Computed values

According to PBE+D3(BJ), La<sub>2</sub>AlAs<sub>3</sub> (space group No. 187) (under 0.5 GPa pressure) has a D(E) averaged from about 0.2 eV below to about 0.2 eV above E<sub>F</sub> of 0.497 states/eV per atom.

At the DFT (LDA) level, SbTaS<sub>4</sub> (space group No. 156) shows a D(E) averaged from about 0.2 eV below to about 0.2 eV above E<sub>F</sub> of 0.547 states/eV per atom.

At the DFT (PBE) level, Li<sub>2</sub>FeTe<sub>2</sub> (space group No. 115) (biaxial ε<sub>∥</sub> = +1%, (001) plane) (remark: not the ground state; doubtful) shows a D(E) averaged from about 0.2 eV below to about 0.2 eV above E<sub>F</sub> of 0.829 states/eV per atom.

At the DFT (PBE) level, a nanosheet of CdSiSeTe<sub>2</sub> (ε<sub>yy</sub> = +1%, other strain components zero, y in-plane and ⊥ shortest lattice vector) (remark: doubtful) shows a D(E) averaged from about 0.2 eV below to about 0.2 eV above E<sub>F</sub> of 0.376 states/eV per atom.

According to WC, Ru<sub>2</sub>Co<sub>3</sub>Cu<sub>5</sub> (space group No. 187) (biaxial ε<sub>∥</sub> = +2%, (10-10) plane) has a D(E) averaged from about 0.2 eV below to about 0.2 eV above E<sub>F</sub> of 0.833 states/eV per atom, a spin polarization near E<sub>F</sub> of -15.26 % and a largest local magnetic moment (spin contribution) of 1.424 μB.

At the DFT (LDA) level, Al<sub>3</sub>NPSb (space group No. 156) (uniaxial [11-20] strain of +1.5%) shows a D(E) averaged from about 0.2 eV below to about 0.2 eV above E<sub>F</sub> of 0.232 states/eV per atom, a strain energy of 0.952 meV/atom and a uniaxial normal stress (compression negative) of 1.211 GPa.

At the DFT (PBE) level, NbMoN2 (space group Imm2) (+3% biaxial strain in the (001) plane, other dimensions held) shows a D(E) averaged from about 0.2 eV below to about 0.2 eV above E<sub>F</sub> of 0.396 states/eV per atom.

At the DFT (PBE) level, TaZrCN (space group No. 156) (uniaxial [1-100] strain of -1.2%) shows a D(E) averaged from about 0.2 eV below to about 0.2 eV above E<sub>F</sub> of 0.725 states/eV per atom, a Fermi-surface average of v<sub>F</sub> of 2.949 10⁵ m/s, a strain energy of 2.092 meV/atom and a uniaxial normal stress (compression negative) of -4.849 GPa.

At the DFT (LDA) level, AgSi<sub>3</sub> (space group No. 194) (remark: doubtful) shows a D(E) averaged from about 0.2 eV below to about 0.2 eV above E<sub>F</sub> of 0.367 states/eV per atom.

According to DFT (PBE), Li<sub>2</sub>NiAs<sub>2</sub> (space group No. 63) has a D(E) averaged from about 0.2 eV below to about 0.2 eV above E<sub>F</sub> of 0.257 states/eV per atom.

According to TPSS, Co<sub>3</sub>NiTi<sub>2</sub> (space group No. 38) (at the lattice parameters of Co<sub>3</sub>NiIn<sub>2</sub>) has a D(E) averaged from about 0.2 eV below to about 0.2 eV above E<sub>F</sub> of 1.042 states/eV per atom, a spin polarization near E<sub>F</sub> of -45.59 % and a largest local magnetic moment (spin contribution) of 1.148 μB.

At the LAK level, ZrTi<sub>2</sub>VSi<sub>4</sub> (space group No. 25) (remark: doubtful: the k-mesh, or the interpolation on it, may be too coarse) shows a D(E) averaged from about 0.2 eV below to about 0.2 eV above E<sub>F</sub> of 0.460 states/eV per atom.

According to PBE+rVV10L, Mn<sub>2</sub>CuAl (space group No. 47) (sheared by +2.25% between the [010] and [100] axes) has a D(E) averaged from about 0.2 eV below to about 0.2 eV above E<sub>F</sub> of 0.794 states/eV per atom, a Fermi-surface average of v<sub>F</sub> of 3.175 10⁵ m/s, a spin polarization near E<sub>F</sub> of -35.40 % and a largest local magnetic moment (spin contribution) of 2.640 μB.

According to DFT (LDA), AlB2-type yttrium diboride (space group No. 191) has a D(E) averaged from about 0.2 eV below to about 0.2 eV above E<sub>F</sub> of 0.334 states/eV per atom and a Fermi-surface average of v<sub>F</sub> of 5.899 10⁵ m/s.

According to DFT (r2SCAN), LaGdV2O6 (space group P4/mmm) (remark: not the ground state; doubtful) has a D(E) averaged from about 0.2 eV below to about 0.2 eV above E<sub>F</sub> of 0.872 states/eV per atom, a spin polarization near E<sub>F</sub> of 33.86 % and a largest local magnetic moment (spin contribution) of 6.949 μB.

At the LDA+SOC level, PdPtNi2Si4 (space group Pm) (+4.5% uniaxial strain along [010]) shows a D(E) averaged from about 0.2 eV below to about 0.2 eV above E<sub>F</sub> of 0.257 states/eV per atom.